According to optB88-vdW//r2SCAN+rVV10, the reaction OH* + BuSH → SBu* + H2O (BuSH = butanethiol) on amorphous SiO2 surface with an OH density of 4.1 nm⁻² (supercell area of 1.45 nm²) (remark: r2SCAN+rVV10 missed its lab check on barriers; one patch of a glass that a learned potential made; the slab has a lower form) has an ETS − EIS, with the adsorbed state as initial state (IS) of 1.62 eV and a transition-state energy referenced to the reactants at infinite separation of 0.47 eV.

According to HSE06-D3(BJ)//r2SCAN+rVV10 with a CCSD(T) cluster correction, the reaction Si-H* + ZrCl4 → Si-ZrCl3* + HCl (ligand exchange on a hydrogen-ended surface) on (111)-oriented silicon with H termination (1 H per surface Si) (simulation cell of area 1.15 nm²) (remark: not checked against measurements) has an E(TS) − E(adsorbed reactants) of 2.09 eV, an E(TS) − E(separated reactants) of 1.57 eV, a back-reaction barrier from the surface-bound products of 0.49 eV and an overall barrier height including desorption, max(Ej − Ei) over all states i and later states j of 2.09 eV.

At the HSE06-D3(BJ)//r2SCAN+rVV10 level, the etch step (*Ge)2(*SiH)GeH + HF(g) + H2O(g) → (*Ge)2(*SiH)GeF + H2(g) + H2O(g) (HF replacing H, with H2O as the proton's relay) on Si0.5Ge0.5(100)-(2×1) slab with every dimer atom bonded to a single H (cell area 1.22 nm²) (remark: r2SCAN+rVV10 missed its lab check on barriers; one random arrangement of the alloy) shows a forward activation barrier starting from the adsorbed reactant of 1.62 eV, an energy of the TS referenced to the separated reactants of 0.94 eV, an energy barrier of the back reaction from the adsorbed products of 1.62 eV and a highest overall barrier between any state and a later state, with the desorption step counted of 1.62 eV.

According to r2SCAN+rVV10, the reaction C6H6N* + H2O → aniline + OH* at a full inhibitor layer of aniline (bound by aniline → C6H6N* + ½ H2; 5.4 per nm²) on bare copper(111) (supercell area of 1.48 nm²) (remark: this method missed its lab check on layers' densities and losses; the reference surface relaxed to a lower form) has an ETS − EIS, with the adsorbed state as initial state (IS) of 0.32 eV, a transition-state energy referenced to the reactants at infinite separation of 0.11 eV, an energy change of reaction from isolated reactants to adsorbed products of -0.04 eV, an overall reaction energy, separated reactants to separated products of 0.24 eV, a reaction energy from the separated reactants to the separated products, with the surface annealed of 0.10 eV and an energy cost of desorbing the volatile by-product of 0.28 eV.